First-principles data

[GGA-PBEsol] Nb3 W4 (space group C2/m): average distance from the Nb site to its 8 nearest neighbors = 2.770 Å
[PBE+D3(BJ)] Nb1 Se2 Te6 W3 (space group Pm): average distance from the Nb site to its 8 nearest neighbors = 2.780 Å